Computed values

r2SCAN+rVV10 predicts that the band of the rock of CH3 bonded to Si (mixed with the antisymmetric Si-C stretch of CH3 bonded to Si; the 3rd highest in wavenumber of 3 such; one mode per cell) at the reacting site after the step SiMe2(NMe2)2 → SiMe2(NMe2)* + NMe2* on pristine m-HfO₂(1̄11) surface (1.3 nm² cell) (remark: the product may have lower forms) has a share of the named motion in the band of 57 %.
r2SCAN+rVV10 gives the band of the bend of NH bonded to two Si (mixed with the torsion of NH2 bonded to Si; the lower in wavenumber of 2 such; one mode per cell) at the reacting site after the step N-H* + HfCl4 → N-HfCl3* + HCl on β-Si₃N₄(0001) with NH₂ and NH coverages of 6.0 and 6.0 nm⁻² (1.5 nm² cell) (remark: the product may have lower forms) a share of the named motion in the band of 54 %.
r2SCAN+rVV10 gives the band of the rock of CH3 bonded to Ru and Si (mixed with the rock of CH3 bonded to Si; the 3rd highest in wavenumber of 3 such; 3 modes per cell) at the reacting site after the step SiHMe3 → SiMe3* + H* on bare Ru(0001) (1.0 nm² cell) (remark: the product may have lower forms) a share of the named motion in the band of 68 %.
r2SCAN+rVV10 gives the band of the Si-O stretch of OH bonded to Al and Si (mixed with the Al-O stretch of OH bonded to Al; one mode per cell) at the reacting site after the step Al-O-H* + Hf(NMe2)4 → Al-O-Hf(NMe2)3* + HNMe2 (earlier: AlMe3 monomer binds at O-H and loses Me as CH4, then H2O replaces the grafted group's Me with OH, releasing CH4 (twice)) on α-cristobalite SiO2(101) with 4.9 single silanols per nm² (1.6 nm² cell) (remark: the product may have lower forms; less sure, as it couples to atoms that were held) a share of the named motion in the band of 65 %.
r2SCAN+rVV10 predicts that the band of the rock of CH3 bonded to three Mo (mixed with the symmetric Mo-C stretch of CH3 bonded to three Mo; the lower in wavenumber of 2 such; one mode per cell) at the reacting site after the step NMe2* → NMe* + CH3* (earlier: NMe2 is adsorbed alone) on pristine Mo(110) (1.1 nm² cell) (remark: the product may have lower forms) has a share of the named motion in the band of 77 %.
r2SCAN+rVV10 gives the band of the bend of CH bonded to two C and Ru (mixed with the C-C stretch of CH bonded to two C and Ru; the 5th highest in wavenumber of 7 such; 7 modes per cell) at the reacting site after the step RuCp2 → C10H9Ru* + H* (RuCp2 dissociates at a C-H bond of a ring) on Ir(111), with a quarter layer of O in fcc hollows (2×2) (1.0 nm² cell) (remark: the product may have lower forms) a share of the named motion in the band of 67 %.